{"formula": "the transition state of the gas-phase silylation PtCl2(CO)2 + Si2H6 → Pt(SiH3)Cl(CO)2 + SiH3Cl", "case": "singlet path, step 1 of 2", "xc": "ωB97X-D3(BJ)", "scissile Pt–Cl bond distance [angstrom]": 2.37, "Pt–Cl Mayer BO (bond cleaved in the reaction)": 0.72, "Si···Si separation for the bond broken by the reaction [angstrom]": 2.47, "MBO of the breaking Si–Si bond": 0.86, "Pt-Si bond distance (bond that forms during the reaction) [angstrom]": 2.71, "Mayer bond order of the new Pt–Si bond made by the reaction": 0.19}
{"formula": "gas-phase ligand exchange Cu(hfac)(vtms) + AlH3 → CuH(vtms) + AlH2(hfac)", "case": "hfac: hexafluoroacetylacetonate, vtms: vinyltrimethylsilane, SiC5H12", "xc": "ωB97M-V//ωB97X-D3(BJ)", "Eckart-barrier tunneling enhancement factor at the highest saddle point at 100 °C": 1, "Eckart-barrier tunneling enhancement factor at the highest saddle point at 200 °C": 1, "Eckart-barrier tunneling enhancement factor at the highest saddle point at 300 °C": 1, "Eckart-barrier tunneling enhancement factor at the highest saddle point at 400 °C": 1}
{"formula": "dissociative ionization of gas-phase RuHF2 by electron impact to give RuHF⁺ + F + 2e⁻", "xc": "r²SCAN-D4//ωB97X-D3(BJ)", "remark": "not checked against measurements", "thermodynamic threshold energy at 0 K [eV]": 13.88}
{"formula": "aqueous-phase Si–O bond scission in the SiO2 cluster model Si(OSiH3)F2-OSiH3 by HF in the presence of H3PO4", "case": "1 M pre-complexed etchant, +3 explicit H2O, associative route", "xc": "ωB97M-V/C-PCM//B3LYP-D4", "remark": "this method missed its lab check; in ωB97M-V/SMD it lies below a neighboring minimum, so is no barrier from that side", "Gibbs free energy of the second transition state (H transfer) relative to the separated reactants at 25 °C [kJ/mol]": 44.4}